We ran hybrid DFT (HSE06) on the (100) surface of CaPd2GeSi in I4mm (4.2 Å film) and found that its electron work function is 3.9 eV. We ran r2SCAN+rVV10 on the (110) surface plane of Co1 Ga1 Zr2 in P2₁/m (9.1 Å film) and found that its electron work function is 4.6 eV. We ran DFT (PBEsol) on the (10-10) surface of Ba2PdAu6Si in R-3m (7.6 Å film) and found that its electron work function is 4.1 eV. When the (112̄0) surface plane of Mo1 Ta2 Ti6 in P3̄ (7.8 Å film) is calculated with DFT (r2SCAN), the electron work function is 3.6 eV. When a (100)-oriented slab of Al3 Ir1 La1 (about 9 Å thick, with Ga for the outermost Al) is calculated with HISS+SOC, the electron work function is 3.9 eV. We ran r2SCAN+SOC on the (101̄0) surface plane of Hf1 Po1 in P6₃/mmc (9.6 Å film) (remark: doubtful: the cells may differ in a second way, such as a distortion that only some of them made, so their differences needn't come from the stated change) and found that its electron work function is 3.8 eV. We ran HSE03 on a (110) film of Sc4Ru3Si (about 9 Å thick (on the ordered crystal's own axes), with Ir for the outermost Ru) and found that its electron work function is 4.2 eV. When a (110)-oriented slab of Pd2 Sn1 Y1 (about 7 Å thick, with Ni for the outermost Pd) is calculated with DFT-LDA, the electron work function is 3.7 eV. When the (110) surface plane of Hf1 Mo1 Ni1 Ti1 in P4mm (11.2 Å film) is calculated with HISS+SOC, the electron work function is 4.1 eV. We ran DFT (PBEsol) on the (100) surface plane of Al2 Ba1 Ge2 in I4/mmm (8.5 Å film) and found that its electron work function is 3.8 eV. When the (112̄0) surface plane of C1 Sn1 Y2 in P6₃/mmc (9.0 Å film) is calculated with r2SCAN+SOC, the electron work function is 3.0 eV. We ran DFT-LDA on the (110) surface plane of Al1 Cu1 Pd1 Zn1 in P4mm (12.9 Å film) and found that its electron work function is 4.8 eV. When the (101̄1) surface plane of Al2 Co1 Ni2 in R3̄m (9.1 Å film) is calculated with hybrid DFT (HSE06) (remark: doubtful), the electron work function is 4.1 eV. We ran WC on a (100)-oriented slab of Ni1 Pt3 (about 8 Å thick, with W for the outermost Ni) and found that its electron work function is 5.5 eV. When the (010) surface plane of Ir5 V1 in Cmmm (11.4 Å film) is calculated with HISS, the electron work function is 5.1 eV. When the (100) surface plane of Ca2 Ir1 Pd1 Zn1 in Imm2 (6.2 Å film) is calculated with optB88-vdW, the electron work function is 3.0 eV.